With r2SCAN+D4, we obtain for beta-V2O5 in P21/m a bulk modulus of 59 GPa. As measured, V2O5 (Pmmn) has a bulk modulus of 50 GPa.
Calculations on tetragonal Ni<sub>11</sub>Si<sub>12</sub>Ta<sub>49</sub> in P422, no. 89 with r2SCAN yield a bulk modulus of 228 GPa.